r2SCAN + transition-state theory with r2SCAN vibrations run on nickel disilicide (NiSi₂) (Fm-3m), 0.2 at.% excess Ni (remark: this method missed its lab check on diffusion in compounds; which defect holds an off-stoichiometry is unsure; leaves out a mechanism that could be faster) finished: Arrhenius activation energy at 300 °C of the net-transport (not tracer) diffusivity of Si = 1.55 eV, log10 of the net-transport (not tracer) diffusivity of Si in cm²/s at 100 °C = -23.9, log10 of the net-transport (not tracer) diffusivity of Si in cm²/s at 300 °C = -16.6, log10 of the net-transport (not tracer) diffusivity of Si in cm²/s at 400 °C = -14.5, prefactor of the net-transport (not tracer) diffusivity of Si = 0.001 cm²/s, activation volume of the net-transport (not tracer) diffusivity of Si = 0.70 atomic volumes
PBEsol + transition-state theory with r2SCAN vibrations run on trimolybdenum silicide (Mo₃Si) (Pm-3n), 0.2 at.% excess Mo (remark: the same calculation in r2SCAN missed its lab check on diffusion in compounds; a lower path may exist) finished: Arrhenius activation energy at 300 °C of the net-transport (not tracer) diffusivity of Si = 5.54 eV, log10 of the net-transport (not tracer) diffusivity of Si in cm²/s at 100 °C = -77.9, log10 of the net-transport (not tracer) diffusivity of Si in cm²/s at 300 °C = -51.7, log10 of the net-transport (not tracer) diffusivity of Si in cm²/s at 400 °C = -44.5